DFT results

Crystal & Symmetry & System & Theory & Remark & Result \\
\hline
Sc4Au2CuGa & R-3m & Zn substituting for Ga, 1 in 4 & r²SCAN & - & unit-cell parameter a 4.728 Å; c 23.15 Å; average bond length at the dopant site (14 nearest neighbors) 3.079 Å; per-atom volume change ΔV/V_0 -0.185 % \\
TlHF2 & - & (100) film, about 9 Å thick (on the ordered crystal's own axes), with Br for the outermost F & HSE & - & calculated energy band gap 3.2 eV \\
In4NPAs2 & P-42m, no. 111 & neutral As vacancy (V_{As}), 32-atom cell, from the pure elements & PET-OMat-S (machine-learned potential) & - & defect formation enthalpy ΔH_f 1.2 eV \\
(001)-oriented CeSbTe surface & P4/nmm, no. 129 & 9.0 Å film & GGA-PBEsol & - & vacuum work function 4.5 eV \\
PbZrO3 & Imma, no. 74 & substitutional Nb impurity at the Zr site (Nb_{Zr}), 1 in 6 & HSE & - & calculated largest E_g near the Fermi energy 2.997 eV; calculated gap between the highest occupied and lowest unoccupied levels 0.000 eV \\
Ag3MnP2O8 & P-1, no. 2 & neutral O vacancy (V_{O}) (site 4 of 4), 42-atom cell, from the pure elements & HSE & - & defect formation enthalpy ΔH_f 3.8 eV \\
(100)-oriented CrRu2 surface & Pnma, no. 62 & 5.1 Å film & r2SCAN+rVV10 & - & density of states within about 0.2 eV of the Fermi energy 1.101 states/eV per atom \\
Ba2Ca2Bi2S & Fmmm & - & PBE0 & - & calculated energy band gap 1.7 eV \\
Ruddlesden–Popper Ba3Sn2O7 & - & substitutional Nb impurity at the Sn site (Nb_{Sn}), 1 in 4 & PBEsol+DMFT & - & largest long-lived d-shell local moment in the paramagnetic state 0.891 μB; largest equal-time local magnetic moment of any d shell 1.489 μB \\
(010)-oriented Ca6Pd5Ag surface & Cmmm, no. 65 & 7.4 Å film & GGA-PBEsol & - & γ_surf 0.8 J/m2 \\
Ca2Cu4ZnSi3 & P-4m2, no. 115 & neutral antisite Zn on the Cu sublattice (Zn_{Cu}) (site 2 of 3), 30-atom cell & N12 & - & density of states within about 0.4 eV of the Fermi energy 0.387 states/eV per atom \\
AuBiOSe & P21, no. 4 & substitutional N impurity at the O site (N_{O}) (site 1 of 2), 1 in 8 & BEEF-vdW & doubtful: it includes the strain energy of another functional's geometry & substitutional energy 3.7 eV \\
ordered Hf0.5Ti0.5Ni & P21/m, no. 11 & - & mBEEF & doubtful: it includes the strain energy of another functional's geometry & formation energy from the elements -0.5 eV atom⁻¹ \\
(010)-oriented Bi3SeS3 surface & P21/m, no. 11 & 9.6 Å film & HSE & doubtful: it includes the strain energy of another functional's geometry & γ_surf 0.2 J/m2 \\
Cu2HgSiSe2Te2 & Aem2, no. 39 & - & r²SCAN & - & strong-absorption onset (α = 10 μm⁻¹) 1.503 eV; optical reflectance for 589 nm light 35.91 %; refractive index at 589 nm 3.288; optical extinction coefficient at a wavelength of 589 nm 1.460; refractive index at 193 nm 1.984; optical extinction coefficient at a wavelength of 193 nm 1.941 \\
LaAu9Zn3 & P-1, no. 2 & neutral antisite Zn on the Au sublattice (Zn_{Au}) (12-fold site), 26-atom cell, from the pure elements & GGA-PBEsol & - & defect formation enthalpy ΔH_f -0.1 eV \\
InSnCrF6 & P3, no. 143 & - & MS1 & - & CBM effective mass 1.19 m0 \\
CuBSSe & I212121 & neutral S-on-B antisite, 32-atom cell & TM & - & calculated largest E_g near the Fermi energy 0.590 eV; calculated gap between the highest occupied and lowest unoccupied levels 0.000 eV \\
Ag3AuGa3 & Amm2, no. 38 & - & GGA-PBEsol & doubtful: the cell and its end members may not have kept one structure & mixing energy relative to Ag4Ga3 and Au4Ga3 in the I4mm structure -21.14 meV per atom \\
CuGaTe2 & - & (110) film, about 8 Å thick, with Se for the outermost Te & HSE & - & electron affinity (EA) 3.7 eV \\
Ni2AuSn2 & P3m1 & (11-20) surface, 8.5 Å film & DFT-LDA & - & vacuum work function 4.7 eV \\
(101)-oriented MnRu5Ga4 surface & P4/mmm, no. 123 & 11.7 Å film & r²SCAN & doubtful & vacuum work function 4.1 eV \\
V2RhPt & Cmmm, no. 65 & neutral antisite Pt on the Rh sublattice (Pt_{Rh}), 32-atom cell, from the pure elements & PET-OMat-S (machine-learned potential) & - & defect formation enthalpy ΔH_f -0.4 eV \\
alpha-GeSe & - & substitutional Cu impurity at the Ge site (Cu_{Ge}), 1 in 16 & DFT-LDA & doubtful: it includes the strain energy of another functional's geometry & substitutional energy 0.8 eV \\